Computed values

r2SCAN+rVV10 predicts that BeB2O4 in Ibam has an enthalpy of formation of -2.7 eV/atom.
vdW-DF3-opt2 gives lanthanum oxide iodide in P4/nmm, #129 an enthalpy of formation of -2.9 eV/atom.
r2SCAN+rVV10 predicts that iron trichloride in P6$_{3}$/mcm, #193 has a density ρ of 2.86 g/cc, an energy above the lowest-energy combination of other phases of 56 meV/atom and a cohesive energy per atom of 3.31 eV/atom. In the lab, FeCl3 (R-3) shows a density of 2.9 g/cm³ (given as specific gravity) and a cohesive energy of 3.05 eV per atom (heats of formation).
HSE06 predicts that Sr$_{2}$LuTa$_{3}$O$_{11}$ in P6$_{3}$/m, #176 has an enthalpy of formation of -3.2 eV/atom.